{"formula": "MoV", "sg": "Fd-3m", "case": "(110)-oriented surface, slab thickness = 17.2 Å", "xc": "PBEsol", "work function Φ [eV]": 4.74}
{"formula": "Ti3Ir", "sg": "Immm", "case": "(010) surface, 6.6 Å film", "xc": "PBEsol", "work function Φ [eV]": 4.52}
{"formula": "Au2NiSb6", "sg": "P-31m", "case": "(11-20)-oriented surface, slab thickness = 13.6 Å", "xc": "vdW-DF2", "work function Φ [eV]": 4.90}
{"formula": "Ni3PtFe3Mn", "sg": "P4mm", "case": "(110)-oriented surface, slab thickness = 3.7 Å", "xc": "r2SCAN", "work function Φ [eV]": 4.56}
{"formula": "CuAgLa2", "sg": "Pmn21", "case": "(100)-oriented surface, slab thickness = 4.7 Å", "xc": "r2SCAN", "work function Φ [eV]": 2.94}
{"formula": "HfAu5", "sg": "Cmmm", "case": "(100) surface, 13.0 Å film", "xc": "r2SCAN+D3(BJ)", "work function Φ [eV]": 4.85}
{"formula": "Zn2RuSc2", "sg": "I4/mmm", "case": "(110)-oriented surface, slab thickness = 6.8 Å", "xc": "r2SCAN", "work function Φ [eV]": 4.15}
{"formula": "SnPd2Ca", "case": "thin film exposing the (100) face, around 8 Å in thickness, indices relative to the ordered structure's axes, outermost Sn exchanged for Pb", "xc": "HISS", "work function Φ [eV]": 3.55}
{"formula": "MoV6", "sg": "C2/m", "case": "(100)-oriented surface, slab thickness = 8.9 Å", "xc": "r2SCAN", "work function Φ [eV]": 3.92}
{"formula": "RuV11", "sg": "Immm", "case": "(001)-oriented surface, slab thickness = 12.5 Å", "xc": "r2SCAN+SOC", "work function Φ [eV]": 4.86}
{"formula": "Hf2Ge", "sg": "I4/mcm", "case": "(101)-oriented surface, slab thickness = 10.2 Å", "xc": "r2SCAN", "work function Φ [eV]": 3.51}
{"formula": "Cu3Mg2P", "sg": "P63/mmc", "case": "(10-10)-oriented surface, slab thickness = 12.9 Å", "xc": "HSE06", "work function Φ [eV]": 3.71}
{"formula": "Ag2SrSbAs", "sg": "P4/nmm", "case": "(100)-oriented surface, slab thickness = 11.5 Å", "xc": "HISS", "work function Φ [eV]": 4.40}
{"formula": "Zr2Ge", "case": "thin film exposing the (100) face, around 8 angstroms thick, outermost germanium swapped out for antimony", "xc": "HSEsol", "work function Φ [eV]": 3.79}
{"formula": "La4SbSe2S", "sg": "Imma", "case": "(110)-oriented surface, slab thickness = 9.1 Å", "xc": "PBEsol", "work function Φ [eV]": 2.80}
{"formula": "AlAg2Mn2S6", "sg": "C2/m", "case": "(010)-oriented surface, slab thickness = 5.1 Å", "xc": "HSE06", "work function Φ [eV]": 5.73}
{"formula": "SnBeSb2", "sg": "I-42d", "case": "(110)-oriented surface, slab thickness = 6.4 Å", "xc": "HSE06", "work function Φ [eV]": 4.88}
{"formula": "LaIrSn3", "case": "(100) film, about 10 Å thick (on the ordered crystal's own axes)", "xc": "BLYP", "work function Φ [eV]": 3.77}
{"formula": "RuCo2Cu", "sg": "I-4m2", "case": "(100) surface, 3.5 Å film", "xc": "HSE06", "remark": "doubtful", "work function Φ [eV]": 4.51}
{"formula": "Sc3Sb2S", "sg": "P-3m1", "case": "(11-20)-oriented surface, slab thickness = 5.9 Å", "xc": "LDA", "work function Φ [eV]": 3.97}
{"formula": "Mn4NbZr", "sg": "P-3m1", "case": "(10-10)-oriented surface, slab thickness = 8.3 Å", "xc": "r2SCAN+rVV10", "work function Φ [eV]": 3.98}
{"formula": "RhYSb", "sg": "F-43m", "case": "(110)-oriented surface, slab thickness = 6.9 Å", "xc": "N12", "work function Φ [eV]": 3.21}
{"formula": "Ni2HfB2", "sg": "I4/mmm", "case": "(100)-oriented surface, slab thickness = 8.5 Å", "xc": "HSEsol", "work function Φ [eV]": 4.38}
{"formula": "GaInCa3", "case": "thin film exposing the (001) face, thickness ≈ 8 Å, indexed as {110} in the underlying tetragonal cell, Ba substituted for the outermost Ca", "xc": "MS-B86bl", "work function Φ [eV]": 2.16}